| Formula | Space group | Functional | Remark | Volume [Å³/atom] |
|---|---|---|---|---|
| MgSnGe2O6 | C2/c | DFT-HSE06 | - | 14.6 |
| IrZn8 | I4/mmm | DFT-r2SCAN | - | 13.8 |
| Sr4IrAu | P4/mmm | DFT-PBEsol | - | 32.7 |
| RuIrO4 | Cmmm | DFT-PBEsol | - | 10.4 |
| V2CGe | R3m | SevenNet-l3i5 (machine-learned potential) | - | 12.0 |
| CaAl4 | Fmmm | PET-MAD-S 1.6 (machine-learned potential) | - | 21.0 |
| ordered Zn0.5Hg0.5Se0.125S0.125Te0.75 | Cm | BEEF-vdW | - | 32.0 |
| Al5GaTe6 | Cm | rVV10 | doubtful: it relaxed to a cell whose proportions differ from the given one's by over 8% | 32.1 |